neutral N atom interacting with a neutral Sb atom in vacuum, lowest electronic state found, the interaction energy over the bare nuclei's repulsion
functional: scalar-relativistic r2SCAN
remark: not checked against measurements
Coulomb screening factor for atoms 1.6 Å apart: -0.000593
Coulomb screening factor for atoms 1.8 Å apart: -0.00115

neutral F atom interacting with a neutral Ne atom in vacuum, lowest electronic state found, the interaction energy over the bare nuclei's repulsion
functional: scalar-relativistic r2SCAN
remark: not checked against measurements
Coulomb screening factor for atoms 0.7 Å apart: 0.0400
Coulomb screening factor for atoms 0.8 Å apart: 0.0279
Coulomb screening factor for atoms 0.9 Å apart: 0.0208
Coulomb screening factor for atoms 1 Å apart: 0.0167
Coulomb screening factor for atoms 1.1 Å apart: 0.0128
Coulomb screening factor for atoms 1.2 Å apart: 0.00871

an isolated pair of neutral Te and Bi atoms, lowest electronic state found, the interaction energy over the bare nuclei's repulsion
functional: scalar-relativistic r2SCAN
remark: not checked against measurements
Coulomb screening factor for atoms 0.4 Å apart: 0.0593
Coulomb screening factor for atoms 0.45 Å apart: 0.0470
Coulomb screening factor for atoms 0.5 Å apart: 0.0381
Coulomb screening factor for atoms 0.6 Å apart: 0.0258
Coulomb screening factor for atoms 0.7 Å apart: 0.0176
Coulomb screening factor for atoms 0.8 Å apart: 0.0123

neutral V atom interacting with a neutral Tc atom in vacuum, lowest electronic state found, the interaction energy over the bare nuclei's repulsion
functional: scalar-relativistic r2SCAN
remark: not checked against measurements; r2SCAN's free V atom has a configuration that isn't the lowest in CCSD(T); r2SCAN's free Tc atom has a configuration that isn't the lowest in CCSD(T)
Coulomb screening factor for atoms 1.5 Å apart: -2.25e-05
Coulomb screening factor for atoms 1.6 Å apart: -0.000287

neutral Zn atom interacting with a neutral Pt atom in vacuum, lowest electronic state found, the interaction energy over the bare nuclei's repulsion
functional: scalar-relativistic r2SCAN
remark: not checked against measurements
Coulomb screening factor for atoms 0.8 Å apart: 0.0111
Coulomb screening factor for atoms 0.9 Å apart: 0.00753

an isolated pair of neutral H and Bi atoms, lowest electronic state found, the interaction energy over the bare nuclei's repulsion
functional: scalar-relativistic r2SCAN
remark: not checked against measurements
Coulomb screening factor for atoms 0.3 Å apart: 0.143
Coulomb screening factor for atoms 0.35 Å apart: 0.116
Coulomb screening factor for atoms 0.4 Å apart: 0.0942
Coulomb screening factor for atoms 0.45 Å apart: 0.0771

an isolated pair of neutral Y and Sb atoms, lowest electronic state found, the interaction energy over the bare nuclei's repulsion
functional: scalar-relativistic r2SCAN
remark: not checked against measurements
Coulomb screening factor for atoms 0.7 Å apart: 0.0243
Coulomb screening factor for atoms 0.8 Å apart: 0.0167
Coulomb screening factor for atoms 0.9 Å apart: 0.0117
Coulomb screening factor for atoms 1 Å apart: 0.00847
Coulomb screening factor for atoms 1.1 Å apart: 0.00626
Coulomb screening factor for atoms 1.2 Å apart: 0.00467

neutral Cs atom interacting with a neutral Au atom in vacuum, lowest electronic state found, the interaction energy over the bare nuclei's repulsion
functional: scalar-relativistic r2SCAN
remark: not checked against measurements
Coulomb screening factor for atoms 0.4 Å apart: 0.0582
Coulomb screening factor for atoms 0.45 Å apart: 0.0459
Coulomb screening factor for atoms 0.5 Å apart: 0.0369
Coulomb screening factor for atoms 0.6 Å apart: 0.0248
Coulomb screening factor for atoms 0.7 Å apart: 0.0167
Coulomb screening factor for atoms 0.8 Å apart: 0.0116

neutral He atom interacting with a neutral F atom in vacuum, lowest electronic state found, the interaction energy over the bare nuclei's repulsion
functional: scalar-relativistic r2SCAN
remark: not checked against measurements
Coulomb screening factor for atoms 2 Å apart: 0.000369
Coulomb screening factor for atoms 2.2 Å apart: 0.000125

an isolated pair of neutral Cl and Sb atoms, lowest electronic state found, the interaction energy over the bare nuclei's repulsion
functional: scalar-relativistic r2SCAN
remark: not checked against measurements
Coulomb screening factor for atoms 0.6 Å apart: 0.0448
Coulomb screening factor for atoms 0.7 Å apart: 0.0312
Coulomb screening factor for atoms 0.8 Å apart: 0.0218
Coulomb screening factor for atoms 0.9 Å apart: 0.0158
Coulomb screening factor for atoms 1 Å apart: 0.0117
Coulomb screening factor for atoms 1.1 Å apart: 0.00868

an isolated pair of neutral Sr and Lu atoms, lowest electronic state found, the interaction energy over the bare nuclei's repulsion
functional: scalar-relativistic r2SCAN
remark: not checked against measurements
Coulomb screening factor for atoms 1.4 Å apart: 0.00155
Coulomb screening factor for atoms 1.5 Å apart: 0.00114
Coulomb screening factor for atoms 1.6 Å apart: 0.000841
Coulomb screening factor for atoms 1.8 Å apart: 0.000463
Coulomb screening factor for atoms 2 Å apart: 0.000264
Coulomb screening factor for atoms 2.2 Å apart: 0.000145

neutral He atom interacting with a neutral Bi atom in vacuum, lowest electronic state found, the interaction energy over the bare nuclei's repulsion
functional: scalar-relativistic r2SCAN
remark: not checked against measurements; lacks spin-orbit coupling, which matters here
Coulomb screening factor for atoms 0.6 Å apart: 0.0443
Coulomb screening factor for atoms 0.7 Å apart: 0.0322
Coulomb screening factor for atoms 0.8 Å apart: 0.0235
Coulomb screening factor for atoms 0.9 Å apart: 0.0171
Coulomb screening factor for atoms 1 Å apart: 0.0124
Coulomb screening factor for atoms 1.1 Å apart: 0.00904